Calculated properties

Cu1 Hf1 Sn1 (P6₃mc)
functional: MACE-MPA-0 (machine-learned potential)
remark: without LO-TO splitting
highest phonon wavenumber at q = 0 (without LO–TO splitting): 207 cm-1

Al1 Ge1 Mg2 P1 (P2₁/m)
functional: PET-OMAD-S (machine-learned potential)
remark: without LO-TO splitting
highest phonon wavenumber at q = 0 (without LO–TO splitting): 402 cm-1

Ga2 Mg1 Sr1 (R3m)
functional: optB86b-vdW
average DOS within approximately ±0.2 eV of the Fermi level: 0.529 states/eV per atom
mean carrier speed at the Fermi energy: 4.440 10⁵ m/s

Al1 B2 Ga1 N4 (Amm2), (001) in-plane biaxial strain of -0.75%
functional: DFT-PBEsol
lowest zone-centre optic mode frequency (negative when imaginary): 194.7 cm-1

Lu1 O1 P1 Zn1 (R-3m)
functional: DFT-r2SCAN
static dielectric constant: 17.9

B1 Ga1 P2 (P-4m2)
functional: PET-OMAD-S (machine-learned potential)
remark: without LO-TO splitting
highest phonon wavenumber at q = 0 (without LO–TO splitting): 662 cm-1

Ag1 Cu1 Nb3 (I4mm)
functional: AM05
average DOS within approximately ±0.4 eV of the Fermi level: 0.627 states/eV per atom

MAX-phase V₂GaC
functional: DFT-r2SCAN
formation energy: -0.62 eV/atom

Al1 As1 In1 P1 (R3m)
functional: SG4
cell volume per atom: 23.9 A^3/atom

NiCuAl (Imm2)
functional: DFT-PBEsol
B0: 167 GPa

Hf4 In1 Rh1 (P4/mmm)
functional: DFT-PBEsol
formation energy: -0.40 eV/atom

Al5 As2 P2 Sb1 (Imm2)
functional: MS-PBEl
computed bandgap: 1.20 eV

Fe2 Ni3 Pt1 (P4/mmm)
functional: SevenNet-l3i5 (machine-learned potential)
elastic stiffness constant C44: 105.0 GPa
VRH Poisson's ratio: 0.355
aggregate compressional wave velocity VP: 5.526 km/s
S-wave velocity of the polycrystalline material: 2.617 km/s
θD from elastic constants: 382.7 K

Cu1 Hf1 Ir1 Sn1 (I-4m2)
functional: DFT-PBEsol
cell volume per atom: 16.4 A^3/atom

antifluorite Li₂Te (Fm-3m), -1.5% (001) biaxial strain, out-of-plane dimension fixed
functional: LC-ωPBE
computed bandgap: 7.24 eV

Cu3N (Pm-3m), +0.8% biaxial strain in the (110) plane
functional: DFT-r2SCAN
lowest zone-centre optic mode frequency (negative when imaginary): 90.49 cm-1